Ge(110):H (1 H per top Ge), etch step (*Ge)(*GeH)2Ge(NH2) + H2O(g) → (*Ge)(*GeH)Ge(NH2)(OH) + *GeH2 (H2O breaking the Ge-Ge chain bond), 1.36 nm² surface cell by transition-state theory on r2SCAN+rVV10 (remark: this method missed its lab check on barriers) → common logarithm of the rate in s⁻¹ per empty site for crossing the barrier from the gas at 1 Torr and 25 °C -28.5, common logarithm of the rate in s⁻¹ per empty site for crossing the barrier from the gas at 1 Torr and 250 °C -15.6, common logarithm of the rate in s⁻¹ per empty site for crossing the barrier from the gas at 1 Torr and 600 °C -8.7, common logarithm of the rate coefficient in s⁻¹ for crossing the barrier from the adsorbed state at 25 °C -24.4, common logarithm of the rate coefficient in s⁻¹ for crossing the barrier from the adsorbed state at 250 °C -9.4, common logarithm of the rate coefficient in s⁻¹ for crossing the barrier from the adsorbed state at 600 °C -1.4